First-principles data

DFT (PBE) run on Sc₂FeSe₄ (Fd3̄m) finished: largest spin moment on one atom = 3.218 μB
r2SCAN meta-GGA run on Mg₂CdSnO₄ (Pm) (remark: doubtful) finished: hole mass (harmonic mean over directions) = 0.560 m_e
DFT (PBE) run on Zr₃TaSi₈ (C222) finished: volume = 16.1 Å³ per atom
LDA (VWN) run on IrNiSi₂ (P4mm) finished: density of states within about 0.2 eV of the Fermi level = 0.402 states/eV per atom, mean Fermi velocity = 4.368 10⁵ m/s